First-principles data

At the r2SCAN meta-GGA level, Ta3WRu2 (P4/mmm) shows a site moments (Ru) of 0.19 μB.

At the r2SCAN meta-GGA level, Pu2NiBaN4 (#63) shows a site moments (Ni) of -0.99 μB and a site moments (Pu) of 3.49 μB.

At the r2SCAN meta-GGA level, LaScMg4 (Cm) shows a site moments (La) of 0.03 μB and a site moments (Sc) of 0.13 μB.

At the r2SCAN meta-GGA level, PuRb2O5 (#123) shows a site moments (Pu) of 1.08 μB.

According to r2SCAN meta-GGA, Cu2ScY2 (#127) has a site moments (Y) of 0.14 μB, a site moments (Sc) of 0.39 μB and a site moments (Cu) of 0.05 μB.

At the r2SCAN meta-GGA level, Pu2NpF8 (#12) shows a site moments (Np) of 3.52 μB and a site moments (Pu) of 4.84 μB.

At the r2SCAN+U level, NpSrF6 (#225) shows a site moments (Np) of 2.58 μB.

At the r2SCAN meta-GGA level, Co2Mn2GeSi (#26) shows a site moments (Ge) of -0.09 μB and a site moments (Si) of -0.11 μB.